V2IrPt8 in No. 12 by r2SCAN => on-site magnetic moment m_V 1.12 μB, on-site magnetic moment m_Ir -0.20 μB
Ba2FeIr3O12 in R-3m by r2SCAN => on-site magnetic moment m_Fe -2.50 μB, on-site magnetic moment m_Ir 0.52 μB
TlCa2PuBr8 in No. 10 by r2SCAN+rVV10 => on-site magnetic moment m_Pu 4.80 μB
ScTiAl in No. 194 by r2SCAN => on-site magnetic moment m_Sc 0.37 μB, on-site magnetic moment m_Ti 0.95 μB, on-site magnetic moment m_Al -0.06 μB
UNpO4 in No. 166 by r2SCAN+U => on-site magnetic moment m_U 1.70 μB, on-site magnetic moment m_Np 2.72 μB
LuPu2O6 in Immm by r2SCAN => on-site magnetic moment m_Pu 3.31 μB
TiW in No. 227 by r2SCAN => on-site magnetic moment m_Ti 0.66 μB
Na3Mn4F12 in Im-3 by r2SCAN+U => on-site magnetic moment m_Mn 4.08 μB, on-site magnetic moment m_F 0.04 μB